DFT results

According to harmonic transition-state theory on r²SCAN+rVV10//rev-vdW-DF2, the reaction CH₂C(O)O* + O* → CHC(O)O* + OH* on the Mo(110) surface (remark: the same calculation in rev-vdW-DF2 missed its lab check on barriers) has a log10 of the forward rate constant in s⁻¹ (200 °C, per site at unit coverages) of -3.8, a log10 of the forward rate constant in s⁻¹ (300 °C, per site at unit coverages) of -0.9, a log10 of the forward rate constant in s⁻¹ (400 °C, per site at unit coverages) of 1.1 and a log10 of the backward rate constant in s⁻¹ (300 °C, per site at unit coverages) of 8.6. At the harmonic transition-state theory on RPBE//rev-vdW-DF2 level, the elementary step cyclo[CH(SiH)CHCHCHCH]_ads → Cp_ads + SiH_ads at the silicon-terminated TaSi₂(101̄2) surface shows a log10 of the forward rate constant in s⁻¹ (200 °C) of 8.4, a log10 of the forward rate constant in s⁻¹ (300 °C) of 9.5, a log10 of the forward rate constant in s⁻¹ (400 °C) of 10.3 and a log10 of the backward rate constant in s⁻¹ (300 °C, per site at unit coverages) of 8.1. At the harmonic transition-state theory on optB88-vdW//rev-vdW-DF2 level, H–N bond scission of NH* to H* + N* over the Si termination of NbSi₂(101̄2) (remark: the same calculation in rev-vdW-DF2 missed its lab check on barriers; the surface itself rearranges) shows a log10 of the forward rate constant in s⁻¹ (200 °C) of -0.9, a log10 of the forward rate constant in s⁻¹ (300 °C) of 1.6, a log10 of the forward rate constant in s⁻¹ (400 °C) of 3.3 and a log10 of the backward rate constant in s⁻¹ (300 °C, per site at unit coverages) of 2.1. According to harmonic transition-state theory on rev-vdW-DF2, the reaction Ru(dmpd)* → Ru(CH3C(CH)CHC(CH2)CH3)* + H* on Ru(10-15) (dmpd: 2,4-dimethylpentadienyl) (remark: this method missed its lab check on barriers) has a log10 of the forward rate constant in s⁻¹ (200 °C) of 5.2, a log10 of the forward rate constant in s⁻¹ (300 °C) of 6.6, a log10 of the forward rate constant in s⁻¹ (400 °C) of 7.6 and a log10 of the backward rate constant in s⁻¹ (300 °C, per site at unit coverages) of 1.5.